Computed values

[HSE06@PBE] ordered Sn0.25Si0.75O2 [R3m], P = 5 GPa: theoretical E_g = 5.3 eV
[mBJ] Ca2ZrHfO6 [Fm-3m]: theoretical smallest valence-to-conduction band gap at the same k-point = 4.624 eV
[DFT-PBE] BaSrAl7Ge [P4mm], (001)-plane biaxial strain: +2%: mean density of states in a window of roughly ±0.2 eV centred on E_F = 0.341 states/eV per atom, strain energy per atom = 4.668 meV atom⁻¹, avg. in-plane stress (+ = tension) = 1.678 GPa
[r2SCAN+D3(BJ)] cubic potassium hexafluorosilicate [Fm-3m], +1.6% strain applied along the [001] axis (remark: doubtful): hole conductivity effective mass (directional harmonic mean) = 6.414 mₑ
[DFT-PBE] Hf2TiVO8 [Pm], (010)-plane biaxial strain: +2.25%: maximum site-projected spin moment = 1.056 Bohr magnetons
[DFT (LDA)] ordered Ge0.5Si0.5O2 [C2], at the lattice parameters of SnSiO4: mean nearest-neighbour distance = 1.653 Å
[DFT (LDA)] WVS2Te2 [P-6m2] (remark: doubtful: it includes the strain energy of another functional's geometry): E_f = -0.6 eV per atom
[DFT-PBEsol] Ag2MnGeTe4 [I-42m] (remark: not the ground state): cell volume per atom = 25 Å3/atom
[DFT-PBE] TiNi2AuZn2 [P4mm], (100)-plane biaxial strain: -0.8%: cell parameter along the c axis = 9.454 Å, crystal density = 9.856 g/cc, mean nearest-neighbour distance = 2.568 Å, shortest Ti nearest-neighbour distance = 2.568 Å, maximum first-shell Ti–neighbour separation r_max = 2.996 Å, strain perpendicular to the (100) plane = 1.344 %
[DFT-r2SCAN] Ti3W2Cu5 [P3m1], at 10 GPa: a-axis lattice constant = 2.673 Å, crystal density = 10.19 g/cc, mean nearest-neighbour distance = 2.586 Å, ⟨d_NN⟩ (W site, 12-fold coordination) = 2.790 Å
[DFT-PBE] ZrReSe4, isolated sheet, at the lattice parameters of MoReSe4: mean nearest-neighbour distance = 2.553 Å, thickness between the outermost atoms = 3.643 Å, ⟨d_NN⟩ (Zr site, 6-fold coordination) = 2.642 Å
[PBE+D3(BJ)] Mo4S5Se3 [P3m1]: cell volume per atom = 18 Å3/atom
[GFN1-xTB (tight binding)] Ga7P6As [Imm2], +2% [100] uniaxial strain, lateral dimensions fixed: strain energy per atom = 3.351 meV atom⁻¹, uniaxial stress (+ tensile, − compressive) = 2.316 GPa
[PW91+SOC] Ti3Bi [P63/mmc]: theoretical E_g = 0.0 eV [expt.: Ti3Bi (phase not stated): band gap = 0 eV (a metal, no gap)]
[DFT-PBE] ferroelectric LiNbO3 [R3c], +0.75% biaxial strain in the (0001) plane: theoretical E_g = 3.5 eV [expt.: unstrained LiNbO3 (R3c): optical gap = 3.7 eV (298 K)]
[PBEsol+D3(BJ)] MgPbCSe [R3m] (remark: doubtful: it includes the strain energy of another functional's geometry): E_f = 0.6 eV per atom